8H-zinc sulphide [P63mc], -3% biaxial strain parallel to (0001), zero out-of-plane strain by PET-OMAD-S (machine-learned potential) -> energy relative to the unstrained cell 21.09 meV/atom, mean in-plane stress, positive in tension -6.240 GPa
Mo3S8W [Pmm2], +2.4% biaxial strain parallel to (010), zero out-of-plane strain by PET-OMat-S+D3(BJ) (machine-learned potential) -> energy relative to the unstrained cell 16.93 meV/atom, mean in-plane stress, positive in tension 6.116 GPa
GeO4Si [I41md], +1% biaxial strain parallel to (001), zero out-of-plane strain by PBEsol (remark: doubtful) -> energy relative to the unstrained cell 2.351 meV/atom
Cs6NiCdO2 [P-6m2], -1.5% biaxial strain in the (10-10) plane by MACE-MPA-0 (machine-learned potential) -> energy relative to the unstrained cell 0.691 meV/atom, mean in-plane stress, positive in tension -0.151 GPa
AgMo [Cmmm], applied [010]–[100] shear of +2.25% by PET-MAD-S 1.6 (machine-learned potential) -> energy relative to the unstrained cell 2.345 meV/atom, shear stress 2.028 GPa
BiNbTe4 [Imma], +1% biaxial strain parallel to (010), zero out-of-plane strain by r2SCAN -> energy relative to the unstrained cell 1.168 meV/atom, mean in-plane stress, positive in tension 0.600 GPa
Mo2SeTe3 [P-6m2], -1% biaxial strain in the (0001) plane by rev-vdW-DF2 -> energy relative to the unstrained cell 2.713 meV/atom, mean in-plane stress, positive in tension -1.727 GPa
MoO6W [P4mm], -0.5% (001) biaxial strain by PBE -> energy relative to the unstrained cell 0.900 meV/atom, mean in-plane stress, positive in tension -1.869 GPa
Al3C3Sc [P63/mmc], +2.25% (0001) biaxial strain by LDA -> energy relative to the unstrained cell 15.90 meV/atom, mean in-plane stress, positive in tension 9.687 GPa
HfMnO6Sr2 [P4/mmm], -1% strain applied along the [001] axis by PET-OMat-S (machine-learned potential) (remark: not the ground state) -> energy relative to the unstrained cell 1.185 meV/atom, uniaxial stress, positive in tension -2.978 GPa
zinc blende indium(III) arsenide [F-43m], -2% (001) biaxial strain by PBEsol -> energy relative to the unstrained cell 5.311 meV/atom, mean in-plane stress, positive in tension -1.558 GPa
Li2O6TaV [R3], +3% strain applied along the [0001] axis by MACE-MPA-0 (machine-learned potential) -> energy relative to the unstrained cell 5.076 meV/atom, uniaxial stress, positive in tension 5.264 GPa
CaMgH4 [P21/m], -0.75% biaxial strain in the (010) plane by PET-OMat-S (machine-learned potential) -> energy relative to the unstrained cell 0.316 meV/atom, mean in-plane stress, positive in tension -0.608 GPa
beta-molybdenum disilicide [P6222], +1.6% strain applied along the [1-100] axis by PET-OMAD-S (machine-learned potential) -> energy relative to the unstrained cell 3.386 meV/atom, uniaxial stress, positive in tension 5.010 GPa
cubic lanthanum titanium trioxide, +2.4% (001) biaxial strain by PET-MAD-S 1.6 (machine-learned potential) -> energy relative to the unstrained cell 14.00 meV/atom, mean in-plane stress, positive in tension 7.451 GPa
SSe2TeZn4 [P3m1], +1% (0001) biaxial strain by Stillinger-Weber (force field) -> energy relative to the unstrained cell 2.641 meV/atom, mean in-plane stress, positive in tension 1.732 GPa
cubic perovskite LAO, +0.8% (001) biaxial strain by PBE -> energy relative to the unstrained cell 1.640 meV/atom, mean in-plane stress, positive in tension 2.915 GPa
GaInN2 [P3m1], +2.4% uniaxial deformation along [1-100], cell otherwise fixed by GFN1-xTB (tight binding) -> energy relative to the unstrained cell 3.546 meV/atom, uniaxial stress, positive in tension 3.115 GPa
AlN4Sc3 [Cmmm], +2% strain applied along the [001] axis by PBE -> energy relative to the unstrained cell 4.925 meV/atom, uniaxial stress, positive in tension 7.042 GPa
Co8Fe2MnNi [Cmm2], -3.6% (001) biaxial strain by PBE (remark: doubtful) -> energy relative to the unstrained cell 23.38 meV/atom
CsLaNb2O7 [P4/mmm], +1.5% uniaxial strain along [001] by MACE-MPA-0 (machine-learned potential) -> energy relative to the unstrained cell 0.761 meV/atom, uniaxial stress, positive in tension 0.955 GPa
MoB [I41/amd], -2.4% biaxial strain in the (110) plane by PET-OMAD-S (machine-learned potential) -> energy relative to the unstrained cell 24.23 meV/atom, mean in-plane stress, positive in tension -16.87 GPa
hcp copper, +0.8% (0001) biaxial strain by SevenNet-0 (machine-learned potential) -> energy relative to the unstrained cell 0.948 meV/atom, mean in-plane stress, positive in tension 1.596 GPa
NbO4V [Cmmm], +1% (100) biaxial strain by PET-OMat-S (machine-learned potential) -> energy relative to the unstrained cell 3.448 meV/atom, mean in-plane stress, positive in tension 4.555 GPa
W2Mo2S7Te [P3m1], +2.25% biaxial strain in the (0001) plane, other dimensions held by GFN1-xTB (tight binding) -> energy relative to the unstrained cell 11.41 meV/atom, mean in-plane stress, positive in tension 4.445 GPa
Mo2S3Se [P3m1], -1.5% strain applied along the [1-100] axis by PBE+D3(BJ) -> energy relative to the unstrained cell 2.668 meV/atom, uniaxial stress, positive in tension -3.221 GPa
Ga3P2Sb [P3m1], -3% (0001) biaxial strain by r2SCAN -> energy relative to the unstrained cell 23.41 meV/atom, mean in-plane stress, positive in tension -5.581 GPa
GeO6Si2 [C222], -0.5% strain applied along the [100] axis by rigid-ion Morse (force field) -> energy relative to the unstrained cell 0.140 meV/atom, uniaxial stress, positive in tension -0.599 GPa
Al2NP [R3m], +2% (11-20) biaxial strain by PET-OMat-S+D3(BJ) (machine-learned potential) -> energy relative to the unstrained cell 9.850 meV/atom, mean in-plane stress, positive in tension 5.061 GPa
Ni5Pd3 [I4/mmm], -1% (001) biaxial strain by MEAM (force field) -> energy relative to the unstrained cell 1.674 meV/atom, mean in-plane stress, positive in tension -2.163 GPa
tungsten mononitride [P63mc], +4.5% (0001) biaxial strain by PET-OMAD-S (machine-learned potential) -> energy relative to the unstrained cell 40.32 meV/atom, mean in-plane stress, positive in tension 11.49 GPa
Mn2MoO7Sn [Cm], +2% (001) biaxial strain by MACE-MPA-0 (machine-learned potential) (remark: doubtful: it relaxed to a cell whose proportions differ from the given one's by over 8%) -> energy relative to the unstrained cell 4.809 meV/atom, mean in-plane stress, positive in tension 2.607 GPa